Computed values

ordered SrSe0.25S0.75 (Pm-3m, no. 221)
functional: r2SCAN
average κL at 300 K: 9.243 W/mK
mean phonon thermal conductivity κph at 300 K, excluding phonon-isotope scattering: 9.363 W/mK

TiSiC2 (R3m, no. 160)
functional: SevenNet-l3i5 (machine-learned potential)
average volume per atom: 11.7 Å^3/atom

ZrRuSb (F-43m)
functional: r2SCAN+SOC
near-Fermi-level density of states (DOS, window half-width ≈ 0.4 eV): 1.067 states/eV per atom

anhydrous copper nitroprusside (FeCuC5N6O), biaxially strained by -1.2% in the (001) plane
functional: SevenNet-l3i5+D3(BJ) (machine-learned potential)
lowest Γ-point phonon frequency excluding acoustic modes (imaginary reported as negative): -164.4 cm^-1

CoSnCl5F (P1, no. 1), P = 2 GPa
functional: PET-OMat-S (machine-learned potential)
remark: without LO-TO splitting
highest phonon wavenumber at q = 0 (without LO–TO splitting): 391 cm^-1

LN-type ZnSnO3, +2.25% uniaxial strain parallel to [0001]
functional: r2SCAN
energy relative to the unstrained structure: 3.639 meV per atom
uniaxial stress (tension positive): 4.645 GPa

HfZrS2Se2 (Cm), +3% uniaxial strain along [010], other dimensions held
functional: r2SCAN+D3(BJ)
lowest Γ-point phonon frequency excluding acoustic modes (imaginary reported as negative): 61.70 cm^-1

BaOs2O6 (P-31m, no. 162)
functional: PBEsol
formation energy per atom: -1.54 eV per atom

CdSnZn2Te4 (C2/m, no. 12)
functional: HSE06
near-Fermi-level density of states (DOS, window half-width ≈ 0.2 eV): 0.117 states/eV per atom

NiAs-type NbS
functional: r2SCAN
remark: without LO-TO splitting
highest phonon wavenumber at q = 0 (without LO–TO splitting): 379 cm^-1

ordered SnS0.5Se0.25Te0.25 (Cm, no. 8)
functional: HSE12s+SOC
theoretical bandgap energy: 0.00 eV

VGaF6 (R-3), +1.5% biaxial strain in the (0001) plane
functional: HSE12s
theoretical bandgap energy: 4.96 eV

BaMgCu2 (R-3m), on the lattice of BaMgAu2
functional: r2SCAN+SOC
near-Fermi-level density of states (DOS, window half-width ≈ 0.2 eV): 0.540 states/eV per atom
average Fermi velocity: 5.720 10⁵ m/s

TaNb2 (Cmcm, no. 63)
functional: HISS
theoretical bandgap energy: 0.00 eV

Sc2GaAl3P6 (P31m)
functional: r2SCAN
average volume per atom: 22.3 Å^3/atom

BaMgAg2Zn (Imm2, no. 44)
functional: PET-MAD-S 1.6 (machine-learned potential)
G_Hill: 12.32 GPa
E_Hill: 33.58 GPa
VRH Poisson's ratio: 0.362
polycrystalline P-wave velocity: 3.089 km s⁻¹
transverse elastic wave velocity in the polycrystal: 1.436 km s⁻¹
Debye temperature from elastic constants: 165.6 K

TaNiCu4 (F-43m, no. 216)
functional: r2SCAN
near-Fermi-level density of states (DOS, window half-width ≈ 0.4 eV): 0.472 states/eV per atom

BaGaBO3F2 (P63/m, no. 176)
functional: r2SCAN
lowest Γ-point phonon frequency excluding acoustic modes (imaginary reported as negative): 75.85 cm^-1
average κL at 300 K: 2.350 W/mK
lattice thermal conductivity perpendicular to the c axis at 300 K: 2.361 W/mK
lattice thermal conductivity κL along c at 300 K: 2.328 W/mK
mean phonon thermal conductivity κph at 300 K, excluding phonon-isotope scattering: 2.370 W/mK

Sr2CdO3 (I4/mmm, no. 139)
functional: HSE06
theoretical bandgap energy: 2.79 eV

MgLaPd2Ga (I-4m2, no. 119)
functional: MACE-MPA-0 (machine-learned potential)
lowest Γ-point phonon frequency excluding acoustic modes (imaginary reported as negative): 59.59 cm^-1

Mg2ZnO3 (Cc, no. 9), (001) in-plane biaxial strain of +2.4%, no out-of-plane cell relaxation
functional: DD-r2SCANH
theoretical lowest direct bandgap: 5.483 eV

Mo3Ni (Pm-3n, no. 223)
functional: PET-OMat-S (machine-learned potential)
formation energy per atom: 0.03 eV per atom

CsPbO6I (P312, no. 149), P = 10 GPa
functional: LDA
theoretical lowest direct bandgap: 1.919 eV

Mg2Zr2Al (I4/mmm)
functional: PBEsol
near-Fermi-level density of states (DOS, window half-width ≈ 0.2 eV): 0.603 states/eV per atom
G_Hill: 38.69 GPa
E_Hill: 97.99 GPa
c11: 111.1 GPa
c12: 64.42 GPa
c13: 41.52 GPa